r2SCAN+rVV10 gives cubic Si(110)/hexagonal CrSi2(10-10) a minimum interfacial distance of 2.28 Å.

r2SCAN+rVV10 gives cubic KCl(100)/tetragonal Ba2HfS4(001) a work of separation of 0.292 J m-2, a minimum interfacial distance of 3.03 Å and a dipole potential step across the interface of -0.364 eV.

r2SCAN predicts that Ga3O3(PO4) (R3m) has a formation energy of -2.21 eV/atom.

r2SCAN+rVV10 predicts that Fm-3m TbAs(100) on Pm-3m Ni3Si(111) has a work of separation of 2.25 J m-2, a minimum interfacial distance of 2.36 Å and a contact potential difference Φ(film) − Φ(substrate) of -1.20 eV.

r2SCAN+rVV10 predicts that rhombohedral RbNdSe2(10-14)/tetragonal CuGaS2(101) has a work of separation of 0.644 J m-2, a minimum interfacial distance of 2.33 Å and a dipole potential step across the interface of -1.30 eV.

HSE06 + spin-orbit coupling gives the Zn0.1875Cd0.8125S0.8125Te0.1875/Zn0.5625Hg0.4375Se heterojunction, (001) orientation, at the in-plane lattice constant of Zn0.125Mg0.875Se a conduction band offset of the second layer with respect to the first layer of -0.413 eV, a valence band offset of the first layer with respect to the second layer of -0.298 eV, a theoretical band gap of the first layer of 1.69 eV and a theoretical band gap of the second layer of 0.975 eV.

r2SCAN+rVV10 with HSE06 band edges predicts that the δ-ZnCl2(110)/4H SiC(10-10) heterojunction has a valence band offset of the film with respect to the substrate of -2.24 eV and a conduction band offset of the film with respect to the substrate of 0.181 eV.

r2SCAN+rVV10 predicts that orthorhombic RuB2(110)/tetragonal ZnGeAs2(110) has a minimum interfacial distance of 2.20 Å and a dipole potential step across the interface of 0.764 eV.

r2SCAN+rVV10 predicts that orthorhombic PdGe(011)/monoclinic As2Te3(001) has a minimum interfacial distance of 2.53 Å and a dipole potential step across the interface of 0.300 eV.

r2SCAN+rVV10 gives TiSi2(010) (Cmcm)/trigonal Ge2As2Te5(0001) (remark: this method failed a lab check: work of separation) a work of separation of 1.42 J m-2.

r2SCAN+rVV10 with HSE06 band edges predicts that the orthorhombic Sr3As4(010)/cubic GaP(100) heterojunction has a valence band offset of the film with respect to the substrate of 0.00943 eV and a conduction band offset of the film with respect to the substrate of -1.07 eV.

r2SCAN+rVV10 with HSE06 band edges gives the hexagonal MoS2(0001)/tetragonal SnO2(101) heterojunction a valence band offset of the film with respect to the substrate of 2.31 eV and a conduction band offset of the film with respect to the substrate of 0.905 eV.

r2SCAN+rVV10 predicts that F-43m ScPdSb(110) on F-43m CdTe(110) has a work of separation of 1.43 J m-2, a minimum interfacial distance of 2.76 Å and a dipole potential step across the interface of 0.0348 eV.

r2SCAN+rVV10 gives P312 SrGeTeO6(11-20) on P63/mmc MoTe2(0001) a work of separation of 0.394 J m-2, a minimum interfacial distance of 1.89 Å and a dipole potential step across the interface of 0.998 eV.

r2SCAN predicts that the a-SiO2/a-HfO2 heterostructure with a ternary oxide interlayer of 75 cation% Ba and 25 cation% Yb (remark: a learned potential made the glass) has a gate threshold voltage shift of -1.18 V, an extra thickness of 2.94 Å and an excess energy per cation over the crystalline oxide of -1.10 eV.

r2SCAN+rVV10 predicts that cubic CsAu(110)/orthorhombic Y3GaO6(110) has a work of separation of 0.876 J m-2, a minimum interfacial distance of 2.82 Å and a dipole potential step across the interface of -0.674 eV.

r2SCAN+rVV10 predicts that tetragonal CuInS2(101)/tetragonal GeO2(110) has a work of separation of 0.976 J m-2, a minimum interfacial distance of 2.26 Å and a dipole potential step across the interface of -0.244 eV.

r2SCAN+rVV10 gives tetragonal ZrH2(112)/tetragonal SnO(001) a minimum interfacial distance of 2.84 Å and a dipole potential step across the interface of -0.577 eV.

r2SCAN+rVV10 gives tetragonal Y2BiO2(103)/B2 TiTc(110) a work of separation of 2.26 J m-2, a minimum interfacial distance of 2.05 Å and a contact potential difference Φ(film) − Φ(substrate) of -0.592 eV.

r2SCAN predicts that ditungsten trinitride (11-2) (Cm) has a surface energy σ of 2.31 J m-2.

HSE06 + spin-orbit coupling gives the Ga0.875In0.125Sb/Al0.3125Ga0.6875As0.375Sb0.625 heterojunction, (001) orientation, at the in-plane lattice constant of InAs a conduction band offset of the second layer with respect to the first layer of 0.0246 eV, a valence band offset of the first layer with respect to the second layer of 0.298 eV, a theoretical band gap of the first layer of 0.468 eV and a theoretical band gap of the second layer of 0.790 eV.

r2SCAN+rVV10 gives hexagonal Nd2O3(0001)/hexagonal WSe2(0001) a work of separation of 0.364 J m-2, a minimum interfacial distance of 3.14 Å and a dipole potential step across the interface of 0.0635 eV.

HSE06 + spin-orbit coupling gives In0.5625Al0.4375As0.375P0.625/In0.5Ga0.5As on InP(001) a conduction band offset of the second layer with respect to the first layer of -0.686 eV, a valence band offset of the first layer with respect to the second layer of -0.398 eV, a theoretical band gap of the first layer of 1.74 eV and a theoretical band gap of the second layer of 0.652 eV.

r2SCAN+rVV10 predicts that cubic SrO(100)/rhombohedral CaSnF6(11-20) has a work of separation of 0.549 J m-2, a minimum interfacial distance of 2.16 Å and a dipole potential step across the interface of -0.611 eV.